First-principles data

Task: estimate the PBEsol on r2SCAN+rVV10 geometries result for an MFM capacitor at V = 0 (film: Pca21 Hf<sub>0.5</sub>Zr<sub>0.5</sub>O<sub>2</sub> (001), both electrodes: Mo (110)) (8-cation-plane ordered alloy film, Mo (bcc) strained to match, abrupt contacts, down-polarized single-domain state, P vs. cubic fluorite, top contact with 1/2 added O per terminal cation) (remark: not checked against measurements).
Answer: ΔΦ<sub>Bn</sub> (top interface, vs. stoichiometric interface) -0.20 eV

Q: What does r2SCAN+rVV10 give for a C atom (in C2H5; bonded to 2 H and C, and to 2 Mo of the surface) of reacted AlEt3 (split into C4H10Al (on O) and C2H5 (on Mo)) on O(2×1)/Mo(110) with threefold-hollow adsorption at θ_O = 0.5 (adsorbate coverage of 0.89 per nm²) (remark: other products may be lower)?
A: The interatomic distance between bonded C and H atoms is 1.10 angstrom, the d(C–C) is 1.52 angstrom, the minimum adsorbate–substrate bond length d(C–Mo) is 2.28 angstrom, the longest C–Mo(surf) bond length is 2.44 angstrom and the vertical distance above the highest heavy atom of the adsorbate-free surface is 0.9 angstrom.

Task: estimate the ωB97M-V//ωB97X-D3(BJ) result for bond cleavage in the gas-phase As(SH) anion yielding neutral As and the SH anion (remark: not checked against measurements).
Answer: dissociation energy at 0 K 1.56 eV

Task: estimate the r2SCAN+rVV10 on rev-vdW-DF2 geometries result for an ordered monolayer of the phosphonic acid C18H39O3P (R-PO(OH)2 → RPO3H* + H*, R = octadecyl, H* on a surface anion) on bare rutile SnO2(110) (coverage 3.11 molecules nm⁻², 2 per surface cell) (remark: this kind of calculation missed its lab check; sensitive to the slab's thickness; such changes were mostly too negative; a proton has passed between the heads, so the equation gives their average form).
Answer: ΔΦ (vacuum level shift, no band bending) -1.54 eV

Task: estimate the LAK on r2SCAN geometries result for a Zn atom (bonded to 4 O at 1.94 to 2.13 Å) in amorphous In-Zn oxide (In:Zn = 1:2) (defect-free, quenched sample 1) (remark: such values missed their lab check; a learned potential made the glass).
Answer: ⁶⁷Zn quadrupolar coupling constant C_Q 23.5 MHz

Q: What does HSE06 hybrid DFT give for an oxygen–zinc divacancy in IGZO (InGaZnO<sub>4</sub>) [No. 10] (Ga and Zn ordered in rows, charge +1, spin 1/2, on the O site with 2 Ga and 2 Zn at a mean 1.99 Å, about C1 symmetry, nucleus: In with 6 O at 2.13 to 2.23 Å, 2.22 Å from the atom with the most spin) (remark: the isotropic part lacks core polarization)?
A: The ¹¹⁵In isotropic hyperfine constant is -164 MHz and the ¹¹⁵In anisotropic HF coupling A<sub>aniso</sub> (A∥ = A<sub>iso</sub> + 2A_aniso) is 1.15 MHz.

Q: What does HSE06//r2SCAN+rVV10 give for AlN(10-10), with one F on each top Al and one H on each top N, after adsorbing 6.5 HF per nm² (0.93 nm² cell) (remark: a rebuilt layer, which a real surface needn't reach)?
A: The change in vacuum level on surface modification, aligned to the potential in the slab interior is -0.73 eV.

Q: What does r2SCAN-D4//ωB97X-D3(BJ) give for gaseous MoSCl⁻ (quintet, anion of: chlorosulfidomolybdenum)?
A: The triplet energy relative to the quintet (without ZPE) is 0.67 eV.

Task: estimate the a collision-limit estimate on CCSD(T)//PBE0-D3(BJ) result for the gas-phase reaction Si(vinyl)(NMe2)3 → Si(NMe2)3 + vinyl (remark: not checked against measurements).
Answer: log10(k∞,max/s⁻¹) at 200 °C -26.5, log10(k∞,max/s⁻¹) at 300 °C -18.4 and log10(k∞,max/s⁻¹) at 400 °C -12.8

Task: estimate the transition-state theory on rev-vdW-DF2//r2SCAN+rVV10 result for the reaction Hf(MeCp)2Me(OMe) → Hf(MeCp)2(OMe)* + Me* (Hf(MeCp)2Me(OMe) = methoxo(methyl)bis(methylcyclopentadienyl)hafnium) at a full inhibitor layer of 3-hexyne (bound by hexyne → C6H9* + ½ H2; 2.7 per nm²) on bare Cu(111) surface (1.48 nm² slab cell, gas phase at 10 Pa) (remark: not checked against measurements; a product has no bond to the surface, and might desorb; an unconfirmed saddle; the inhibitors move aside, over an unknown barrier; with estimated vibrations).
Answer: log10(k<sub>rev</sub>/s⁻¹) at 250 °C 0.4

Q: What does harmonic transition-state theory on r2SCAN+rVV10//rev-vdW-DF2 give for the surface reaction CHCHCHCHCH* + O* ⟶ CHCHCHCHC* + OH* on the Ir(111) slab (remark: the same calculation in rev-vdW-DF2 missed its lab check on barriers)?
A: The common logarithm of the rate constant of the forward reaction in s⁻¹ per site, at 200 °C and unit coverages is -0.4, the common logarithm of the rate constant of the forward reaction in s⁻¹ per site, at 300 °C and unit coverages is 2.0, the common logarithm of the rate constant of the forward reaction in s⁻¹ per site, at 400 °C and unit coverages is 3.7 and the log10(k<sub>rev</sub>/s⁻¹) at 300 °C, per site at unit coverages is 0.9.

Task: estimate the LC-ωPBE-D3(BJ)/SMD//B3LYP-D4 result for Si–Si bond rupture in aqueous medium with HF<sub>2</sub>⁻ as the etching species (silicon represented by the cluster SiH<sub>2</sub>(OH)–Si(OH)<sub>3</sub>) (3 extra explicit H2O, [etchant] = 1 M, associative pathway) (remark: this method missed its lab check).
Answer: free energy of the third intermediate, with the bond cleaved and a new group attached to the centre, with respect to the isolated reactants at 25 °C 88.1 kJ mol⁻¹, Gibbs energy of the fourth intermediate relative to the separated reactants (with the bond broken and a new group on the center, 25 °C) 84.5 kJ/mol, ΔG(TS5) vs. separated reactants (2 H transfers, 25 °C) 79.9 kJ mol⁻¹ and G<sub>rel</sub> of the product complex (25 °C, reference: infinitely separated reactants) -123.5 kJ mol⁻¹

Q: What does detailed balance with unit sticking on RPBE//rev-vdW-DF2 give for CH3I adsorbed on Si-terminated TiSi(210) (axes b < c < a) (remark: the same calculation in rev-vdW-DF2 missed its lab check on binding energies)?
A: The log10 of the rate constant for desorption in s⁻¹ at 200 °C is 12.4, the log10 of the rate constant for desorption in s⁻¹ at 300 °C is 12.8 and the log10 of the rate constant for desorption in s⁻¹ at 400 °C is 13.1.

Task: estimate the r2SCAN ΔSCF on HSE06 geometries result for an O atom (bonded to 2 Si at 1.67 to 1.68 Å and 1 In at 2.34 Å; 5.4 Å from the defect's centre; 2.9 Å into the amorphous SiO2 from the interface) at an O vacancy (charge +2; 1.3 Å into the amorphous InGaZnO4 from the interface) in a stack of amorphous SiO<sub>2</sub>/amorphous InGaZnO<sub>4</sub> heterostructure (remark: atoms' shifts narrowly missed their lab check; one small model of the interface; includes a wider rearrangement of the stack; atoms move off their sites; includes this model's interface dipole; not converged with the cell's size).
Answer: O 1s BE shift (reference: mean peak position inside the amorphous InGaZnO<sub>4</sub>, defect absent) 2.73 eV

Q: What does ωB97M-V//ωB97X-D3(BJ) give for gaseous Nb(NH2)4 (name: tetraamidoniobium)?
A: The weight of Nb-centered 4d orbitals in the vertical-ionization hole orbital is 84 %, the weight of H-centered 1s orbitals in the vertical-ionization hole orbital is 12 % and the RMS radius of the vertically ionized orbital is 1.4 angstrom.

Q: What does r2SCAN meta-GGA give for an O atom (bonded to 3 In; 3.28 Å from the defect) at an O vacancy holding one H (charge +1; as H on metal; the missing O was bonded to 3 In; nearest metals In at 2.0 Å, In at 2.1 Å, In at 2.8 Å, In at 3.3 Å and In at 3.7 Å) in amorphous In-Zn oxide (In:Zn = 2:1) (remark: such values missed their lab check; a learned potential made the glass)?
A: The ¹⁷O quadrupolar coupling constant C_Q is 4.22 MHz and the EFG asymmetry parameter η is 0.70.

Q: What does ωB97M(2)//PBE0-D3(BJ) give for the gas-phase reaction Si(NMe2)3(Me-amd) → Si(NMe2)2(Me-amd) + NMe2 (Me-amd: N,N'-dimethylacetamidinato) (remark: not checked against measurements)?
A: The bond dissociation energy at 298 K (as an enthalpy) is 366.6 kJ mol⁻¹.

Q: What does optB88-vdW//rev-vdW-DF2 give for the reaction CH3NH2* → CH3NH* + H* on Si-terminated tetragonal WSi2(112) (remark: the same calculation in rev-vdW-DF2 missed its lab check)?
A: The energy barrier for the surface reaction from the adsorbed initial state is 0.91 eV and the energy of the activated complex relative to the reactant in the gas phase is -0.36 eV.

Task: estimate the r2SCAN+rVV10 result for an F atom (bonded to Mg of the surface) of reacted CF2 (split into CO (with O from the slab, on Mg) and 2 × F (on Mg)) on bare (100) face of MgO (adsorbate coverage of 0.71 per nm²) (remark: other products may be lower).
Answer: F(adsorbate)-Mg(surface) bond distance 1.87 angstrom and vertical distance above the highest heavy atom of the adsorbate-free surface 2.0 angstrom

Q: What does vdW-DF2 give for HNEtMe adsorbed on bare CoSi2(111), ending in a Si-Co-Si trilayer (non-dissociative adsorption, θ = 0.91 nm⁻²) (remark: not checked against measurements)?
A: The electronic adsorption energy ΔE<sub>ads</sub>, exothermic negative is -0.85 eV.

Task: estimate the transition-state theory on r2SCAN+rVV10 result for the reaction O-[C4H12NSi]* + HfCl4 → O-HfCl3* + [C4H12NSi]Cl at a full inhibitor layer of bis(dimethylamino)dimethylsilane (bound by SiMe2(NMe2)2 + H* → SiC4H12N* + C2H7N; 1.7 per nm²) on a-HfO<sub>2</sub> slab with 6.7 surface OH per nm² (1.19 nm² slab cell, gas phase at 10 Pa) (remark: not checked against measurements; an unconfirmed saddle; one patch of a glass that a learned potential made; with estimated vibrations).
Answer: log10 of the pre-exponential factor for the reaction from the adsorbed state in s⁻¹ at 250 °C 13.1 and log10 of the first-order rate constant for reaction of the adsorbed species, in s⁻¹, at 250 °C -17.4

Task: estimate the rev-vdW-DF2 result for Mo(NH3)(CO)3* → Mo(CO)3* + NH3* on the Mo/N-terminated β-Mo2N(001) surface (remark: this method puts whole depositions too far uphill; the program warned about an electronic state).
Answer: energy change of the surface reaction, each species adsorbed on its own 0.22 eV

Task: estimate the HISS result for H interstitial in amorphous In-Zn-O (In:Zn = 1:5) (averaged over samples) (remark: a learned potential made the glass; the activation energy is too high, to judge by measurements).
Answer: macroscopic migration barrier, highest saddle on the easiest long-range path minus deepest-site energy, q = +1 1.30 eV

Task: estimate the PBEsol ΔSCF on r2SCAN+rVV10 geometries result for a C atom (bonded to 2 H and 2 C; one of 2 alike) of intact adsorbed BuOH on bare Ru(0001) (coverage 0.99 per nm²) (remark: not checked against measurements).
Answer: core-level C 1s binding-energy shift (relative to C bonded to 2 H and 2 C in gaseous BuOH, 1.52 and 1.52 Å from its heavy neighbours, after adding the adsorbate-free surface's work function) -0.77 eV